{"formula": "SrYF5", "sg": "P4/mmm, no. 123", "xc": "HSE06 hybrid DFT", "theoretical smallest direct band-gap energy E_g,dir [eV]": 8.58, "theoretical band gap including spin-orbit coupling [eV]": 8.58}
{"formula": "IrVTe4", "sg": "Cm, no. 8", "xc": "r²SCAN+rVV10", "main component V_zz of the EFG tensor at V [×10²¹ V/m²]": 2.03, "electric field gradient asymmetry η at the vanadium nucleus": 0.61, "modulus of the vanadium nuclear quadrupole coupling e²Qq/h [MHz]": 2.55, "highest V NQR frequency [MHz]": 0.525}
{"formula": "RuMo2Te4", "sg": "P-1", "xc": "r²SCAN+rVV10", "pressure coefficient of the band gap dE_g/dP [meV/GPa]": -69.4, "theoretical volumetric deformation potential of the energy gap [eV]": 3.23, "theoretical slope of the minimum direct gap vs. ln(V/V_0) [eV]": 1.62, "B [GPa]": 46.6}
{"formula": "Eu2Si", "sg": "Pnma", "xc": "HSE06 hybrid DFT", "theoretical energy gap for one spin direction [eV]": 0.65}